Simulation summary

## ordered Hf₀.₂Zr₀.₄Ti₀.₄N (space group Immm)
DFT (PBEsol) results
formation energy: -1.92 eV atom⁻¹

## W2VSi3 (space group Cm)
WC results
remark: doubtful: it includes the strain energy of another functional's geometry
formation energy: -0.28 eV atom⁻¹

## ordered GeS₀.₅Se₁.₅ (space group P3m1)
PBE+D3(BJ) results
formation energy: -0.19 eV atom⁻¹

## Si₂CO₆ (space group C222)
MACE-MPA-0+D3(BJ) (machine-learned potential) results
formation energy: -2.24 eV atom⁻¹

## WSiC2 (space group P63mc)
AM05 results
formation energy: 0.33 eV atom⁻¹

## HfGe₃ (space group I4/mmm)
MACE-MPA-0 (machine-learned potential) results
formation energy: -0.19 eV atom⁻¹

## MoCo2Al (space group Fm-3m)
DFT (PBEsol) results
remark: doubtful
formation energy: -0.20 eV atom⁻¹

## ordered AlSe₀.₅S₀.₅ (space group P6̄m2)
DFT (LDA) results
remark: doubtful: it includes the strain energy of another functional's geometry
formation energy: -0.81 eV atom⁻¹

## LiInBr₄ (space group Cmmm)
DFT (LDA) results
formation energy: -1.33 eV atom⁻¹

## Cr₃Fe₃Ge₂ (space group Amm2)
DFT (PBE) results
remark: doubtful: it includes the strain energy of another functional's geometry
formation energy: 0.03 eV atom⁻¹

## BAlNSb (space group Pmm2)
DFT (PBE) results
remark: doubtful: it includes the strain energy of another functional's geometry
formation energy: 0.04 eV atom⁻¹

## ordered Hf₁.₅Ti₀.₅NbN₃ (space group P3̄m1)
MACE-MPA-0 (machine-learned potential) results
formation energy: -1.54 eV atom⁻¹

## TaPtSe₄ (space group P2/m)
DFT (LDA) results
formation energy: -0.44 eV atom⁻¹

## Lu₂RuCoC₂ (space group Pmmm)
DFT (PBE) results
formation energy: -0.31 eV atom⁻¹

## ordered Ga₀.₅Al₀.₅P (space group Cm)
r2SCAN+D4 results
remark: doubtful: it includes the strain energy of another functional's geometry
formation energy: -0.62 eV atom⁻¹

## GeBi₃SbTe₇ (space group P3m1)
rev-vdW-DF2 results
formation energy: -0.18 eV atom⁻¹

## Hf₂W₂CN₃ (space group P6̄m2)
DFT (PBE) results
remark: doubtful: it includes the strain energy of another functional's geometry
formation energy: -0.66 eV atom⁻¹

## HfMo2N3 (space group P-6m2)
RPBE results
remark: doubtful: it includes the strain energy of another functional's geometry
formation energy: -0.45 eV atom⁻¹

## CrOsO₅ (space group C2/c)
PBE+U results
formation energy: -1.58 eV atom⁻¹

## InB₄Ge (space group Pmmm)
MACE-MPA-0 (machine-learned potential) results
formation energy: 0.53 eV atom⁻¹

## germanium tetrahydride (space group Cmcm)
DFT (LDA) results
formation energy: 0.14 eV atom⁻¹

## Mg₂GeZnS₄ (space group P4mm)
optB88-vdW results
remark: doubtful: it includes the strain energy of another functional's geometry
formation energy: -1.07 eV atom⁻¹

## Nb3Ru2CoGe3 (space group Ima2)
DFT (PBE) results
formation energy: -0.40 eV atom⁻¹

## strontium dihydride (space group Fm3̄m)
SevenNet-l3i5 (machine-learned potential) results
formation energy: -0.55 eV atom⁻¹
observed: SrH2 (α, PbCl2 type, Pnma): formation enthalpy = -177 kJ/mol (298 K)

## PtPd₂ (space group Cmmm)
SevenNet-l3i5 (machine-learned potential) results
formation energy: -0.04 eV atom⁻¹

## ordered Ga₀.₅Al₁.₅O₃ (space group R3̄), R3̄ site ordering, fraction of unlike pairs = 50%
DFT (LDA) results
remark: doubtful: it includes the strain energy of another functional's geometry
formation energy: -3.05 eV atom⁻¹

## Ge2Sc2Te5 (space group R3m)
PET-OMAD-S (machine-learned potential) results
remark: doubtful: it includes the strain energy of another functional's geometry
formation energy: -0.69 eV atom⁻¹

## Sr₃Co₈Al (space group P6₃/mmc)
DFT (PBE) results
formation energy: 0.22 eV atom⁻¹

## MgNiTe2 (space group P-4m2)
DFT (PBEsol) results
formation energy: -0.28 eV atom⁻¹

## ordered RuGe₀.₂₅Si₀.₇₅ (space group R3)
DFT (r2SCAN) results
remark: doubtful: it includes the strain energy of another functional's geometry
formation energy: -0.54 eV atom⁻¹

## NiAgAl2 (space group R3m)
DFT (r2SCAN) results
remark: doubtful: it includes the strain energy of another functional's geometry
formation energy: -0.05 eV atom⁻¹

## KBiHf₂O₆ (space group P4/mmm)
DFT (PBEsol) results
formation energy: -2.73 eV atom⁻¹